First-principles data

When V_O+H+F near the interface of amorphous Al$_{2}$O$_{3}$ on amorphous InGaZnO$_{4}$ (2.4 Å into the amorphous InGaZnO4 from interface 1) is calculated with HSE (remark: one site in one model; one charge is only metastable; the glass itself may hold the carrier; this method missed its lab check), the defect level (+2/0) above E$_{V}$ of a-InGaZnO$_{4}$ is 3.31 eV.
We ran HISS on N on O's site with added F near the interface of amorphous SiO2 on amorphous InGaZnO4 (model 2) (3.5 Å into the amorphous InGaZnO4 from interface 1) (remark: one site in one model; includes a wider rearrangement of the stack; an unsure charge correction; the same calculation in HSE06 missed its lab check) and found that its defect level (+4/+3) above E$_{V}$ of a-InGaZnO$_{4}$ is 1.97 eV.